Compound & Space group & Method & Largest shear thickness coupling k2 [%] & Largest clamped film e31f [C/m²] & Largest harvesting figure [GPa] \\
\hline
GaAlAsP & R3m & r2SCAN & 0.2 & 0.12 & 0.2 \\
FeInTeO$_6$ & P4$_2$nm & r²SCAN+U and HSE06 & 0.2 & 0.20 & 0.33 \\
chalcopyrite Ga2AsP & I-42d & r2SCAN & 0.5 & 0.19 & 0.3 \\
BeAl$_2$SiN$_4$ & I$\bar{4}$2m & r2SCAN & 0.3 & 0.21 & 0.59 \\
cobalt iron selenide (Co$_3$FeSe$_4$) & Cm & r²SCAN+U and HSE06 & 3.7 & 0.23 & 0.66 \\
scandium aluminum molybdenum oxide (Sc$_2$AlMoO$_6$) & R3 & r²SCAN+U and HSE06 & 1.8 & 0.63 & 3.2 \\
BeCdSi$_2$P$_4$ & I$\bar{4}$ & r2SCAN & 0.1 & 0.09 & 0.1 \\
CuGa5S8 & C2 & r2SCAN & 0.2 & 0.12 & 0.16 \\